Computed values

Within r²SCAN, MnIr5Sn6 [P321] (far pair) is found to have a density of states within about 0.4 eV of the Fermi level of 0.466 states/eV per atom, a spin polarisation near the Fermi level of -12.18 %, a net spin moment of the cell of 7.487 μB, a largest spin moment on one atom of 3.888 μB and an interaction energy of the pair (negative for attraction) of 0.017 eV.
Bromine on the sulfur site in thiospinel FeLu$_2$S$_4$ (1 out of 16) was studied in vdW-DF-C09, where its density of states within about 0.4 eV of the Fermi level equals 0.498 states/eV per atom, its spin polarisation near the Fermi level equals -97.61 %, its net spin moment of the cell equals 15.02 μB and its largest spin moment on one atom equals 3.295 μB.
Within r²SCAN, a neutral zinc-on-copper antisite defect (site 3 of 4) in tetragonal Ga$_2$ZnCu$_9$ [P4/mmm] (simulation box of 48 atoms) is found to have a density of states within about 0.4 eV of the Fermi level of 0.269 states/eV per atom.
Within r²SCAN, cubic FeTa$_3$ [Pm-3n] is found to have a density of states within about 0.4 eV of the Fermi level of 0.687 states/eV per atom.